DFT results

zinc-blende GaAs (space group F-43m), N on As's site next to O on As's site, charge 0, spin 1/2, about Cs symmetry, nucleus: As with 4 Ga at 2.45 to 2.48 Å, 5.65 Å from the atom with the most spin; PBEsol on HSE06 geometries (remark: this charge is never the stable one; the isotropic part lacks core polarization; in a test radical the isotropic part was over 25% off the all-electron value); Fermi contact hyperfine constant of ⁷⁵As: 30.0 MHz; ⁷⁵As dipolar hyperfine coupling A_dip (A∥ = A_iso + 2A_dip): 5.94 MHz